| Formula | Symmetry | Theory | Result |
|---|---|---|---|
| Cr₃AlC | #221 | r2SCAN | on-site magnetic moment m_Cr 1.98 μB; on-site magnetic moment m_Al -0.18 μB; on-site magnetic moment m_C -0.22 μB |
| CrNi2Ir | I-4m2 | r2SCAN | R(450 nm) 61 %; R(550 nm) 65 %; R(633 nm) 65 %; R(650 nm) 65 % |
| Sc₂AgAl₉ | #123 | r2SCAN | shear modulus G 49.7 GPa; elastic modulus 127 GPa; ν 0.27; mass per unit volume 3.61 g/cm^3; bulk modulus of elasticity 93.2 GPa; universal anisotropy factor AU 0.19 |
| Na₂NiH₅ | #123 | r2SCAN | R(450 nm) 33 %; R(550 nm) 34 %; R(633 nm) 36 %; R(650 nm) 36 % |
| CsPO₂S | #14 | HSE06 | computed VBM–CBM gap 5.58 eV |
| CsRb₃W₂S₈ | #164 | r2SCAN | r2SCAN band gap without spin-orbit coupling 2.32 eV |
| SrCa₆Mg | #166 | r2SCAN | main component Vzz of the EFG tensor at Sr -2.30 ×10²¹ V/m²; electric field gradient asymmetry η at the strontium nucleus 0.00; magnitude of e²qQ/h at the Sr site 17.0 MHz; maximum strontium nuclear quadrupole resonance (NQR) frequency 2.83 MHz; main component Vzz of the EFG tensor at Ca 0.88 ×10²¹ V/m²; electric field gradient asymmetry η at the calcium nucleus 0.25 |
| Rb₃K₅Br₈ | #166 | r²SCAN+rVV10 | mh (∥ ab) 3.1 m_0; hole effective mass along c 3.1 m_0 |
| GdAcV₂O₈ | #119 | r²SCAN shifted to the HSE06 gap | direct absorption onset at α = 1 μm⁻¹ 4.80 eV; computed energy difference ΔE (absorption onset minus band gap) 0.32 eV; direct absorption onset at α = 10 μm⁻¹ 5.21 eV; α at 589 nm (direct transitions only) 0.00 per μm; ideal solar conversion efficiency of a 0.5 micron thick PV cell without phonon-assisted absorption 0.0 % |
| Rb₃CePa₂Te₆ | #12 | r²SCAN+rVV10 | dNN(Pa–Te) 3.16 Å; dNN(Ce–Te) 3.22 Å; dNN(Rb–Te) 3.58 Å |
| C₁₅H₁₀BBrF₂N₂ | #2 | r²SCAN+rVV10 | N 2p orbital occupancy per atom 3.5; band center ε_2p − E_VBM of occupied N states -5.57 eV; Br 4p orbital occupancy per atom 5.0; band center ε_4p − E_VBM of occupied Br states -2.65 eV; F 2p orbital occupancy per atom 5.5; band center ε_2p − E_VBM of occupied F states -4.76 eV |
| TiCoIrGe | #119 | r2SCAN | compression modulus 233 GPa |
| Ag2PbNpCl8 | P-1 | r²SCAN+U | dNN(Ag–Cl) 2.49 Å; dNN(Np–Cl) 2.60 Å; dNN(Pb–Cl) 2.84 Å |
| Sc₆CSe₃S₂ | #12 | r2SCAN | λ at the reflectance dip 530 nm; R_min at the reflectivity dip 18 % |
| Y2CrPt4Ge3 | P-4m2 | r2SCAN | Bader partial charge averaged over Y sites 1.84 e; Bader partial charge averaged over Cr sites 0.86 e; Bader partial charge averaged over Pt sites -1.29 e; Bader partial charge averaged over Ge sites 0.21 e |
| SrSmInBr₆ | #163 | r²SCAN+rVV10 | Bader partial charge averaged over Sr sites 1.59 e; Bader partial charge averaged over Sm sites 2.03 e; Bader partial charge averaged over In sites 0.78 e; Bader partial charge averaged over Br sites -0.73 e |
| BaCu(CO₃)F₂ | #57 | r2SCAN | bandgap pressure coefficient αP -9.8 meV/GPa; computed dE_g/d ln V 0.67 eV; computed V(∂Eg^dir/∂V) 0.63 eV; logarithmic volume derivative of the magnetic moment 0.02; bulk modulus of elasticity 68.8 GPa |
| TaVMn2 | P4/mmm | r2SCAN | main component Vzz of the EFG tensor at Ta 2.37 ×10²¹ V/m²; electric field gradient asymmetry η at the tantalum nucleus 0.00; magnitude of e²qQ/h at the Ta site 181 MHz; maximum tantalum nuclear quadrupole resonance (NQR) frequency 38.9 MHz; main component Vzz of the EFG tensor at V -0.88 ×10²¹ V/m²; electric field gradient asymmetry η at the vanadium nucleus 0.00 |
| Fe₅Ni | #65 | r2SCAN | elastic constant C11 237 GPa; elastic constant C12 151 GPa; elastic constant C13 172 GPa; elastic constant C22 300 GPa; elastic constant C23 83.5 GPa; elastic constant C33 316 GPa |
| La₃Pd₄P₄ | #71 | r2SCAN | density of states at the Fermi energy 0.34 per eV per atom |
| Ba₃MgZn | #63 | r2SCAN | ε2 at 0.5 eV excluding the intraband (Drude) term 42; ε2 at 0.75 eV excluding the intraband (Drude) term 36; ε2 at 1 eV excluding the intraband (Drude) term 26; ε2 at 1.25 eV excluding the intraband (Drude) term 17; ε2 at 1.5 eV excluding the intraband (Drude) term 14; ε2 at 2 eV excluding the intraband (Drude) term 9.3 |
| NbW₆Mo₅ | #71 | r2SCAN | elastic constant C44 123 GPa; elastic constant C55 168 GPa; elastic constant C66 123 GPa |
| Tl2Sr2US6 | C2/m | r²SCAN+rVV10 | energy spacing of the two uppermost valence bands 0.11 eV |
| Ca₂LaZn | #99 | r2SCAN | Bader partial charge averaged over Ca sites 0.80 e; Bader partial charge averaged over La sites 0.16 e; Bader partial charge averaged over Zn sites -1.76 e |